{"formula": "K2TiSnO6", "sg": "No. 99", "case": "Mn_Ti, 1 of 4 replaced", "xc": "TASK", "largest spin moment on one atom [μB]": 1.283}
{"formula": "Sc6IrAg5", "sg": "Cmmm", "case": "(010) surface, 7.1 Å film", "xc": "DFT-PBEsol", "surface energy [J/m²]": 1.3}
{"formula": "ZrCr3Mo3P4", "sg": "P-6m2", "xc": "DFT-PBEsol", "magnetic moment [μB per atom]": 0.1}
{"formula": "Ba2MgH6", "sg": "No. 225", "xc": "hybrid DFT (HSE06)", "lattice constant a [Å]": 8.072, "density [g/cm³]": 3.852, "mean distance to the nearest neighbour [Å]": 2.131, "shortest distance between two atoms [Å]": 1.924}
{"formula": "Zr2GeSiO8", "sg": "No. 5", "xc": "rigid-ion Morse (force field)", "remark": "doubtful", "volume [Å³ per atom]": 25}
{"formula": "TlAlI4", "sg": "No. 14", "case": "neutral Cu_i, pure-element reservoirs, 24-atom supercell", "xc": "hybrid DFT (HSE06)", "formation energy [eV]": 1.9}
{"formula": "Zr3TiNb2N6", "sg": "No. 1", "case": "neutral O_i, periodic cell with 24 atoms", "xc": "DFT (r2SCAN)", "largest shift of a host atom [Å]": 0.327}
{"formula": "Nb6Mo5Al", "sg": "No. 12", "case": "Zr_Nb (next to 2 Al, 6 Mo and 6 Nb), 1 of 12 replaced", "xc": "hybrid DFT (HSE06)", "substitution energy [eV]": 0.4}
{"formula": "Zr4Bi3", "sg": "No. 220", "case": "Sb_Bi, 1 of 12 replaced", "xc": "hybrid DFT (HSE06)", "density of states within about 0.4 eV of the Fermi level [states/eV per atom]": 0.594}
{"formula": "CsZnCd3PAs2", "sg": "No. 69", "xc": "SevenNet-l3i5 (machine-learned potential)", "elastic Debye temperature [K]": 155.3}
{"formula": "LiFePO4", "sg": "No. 63", "case": "neutral v_O (3-fold site), periodic cell with 28 atoms", "xc": "DFT (r2SCAN)", "largest shift of a host atom [Å]": 0.213}
{"formula": "TiWO5", "sg": "Cm", "case": "(010) surface, 7.6 Å film", "xc": "hybrid DFT (HSE06)", "computed band gap [eV]": 3.8}
{"formula": "CaPdAlSi2 (1 0 0)", "sg": "No. 119", "case": "film 4.1 angstroms in thickness", "xc": "N12", "surface energy [J/m²]": 1.4}
{"formula": "Zr2W2C3 (11-20)", "sg": "No. 166", "case": "film 6.3 angstroms in thickness", "xc": "hybrid DFT (HSE06)", "density of states within about 0.2 eV of the Fermi level [states/eV per atom]": 0.400}
{"formula": "FrK2Ag3Bi2", "sg": "No. 166", "xc": "DFT-PBEsol", "bulk modulus [GPa]": 20}
{"formula": "Ta2Rh", "sg": "I4/mcm", "case": "(101) surface, 11.9 Å film", "xc": "optB88-vdW", "computed band gap [eV]": 0.0}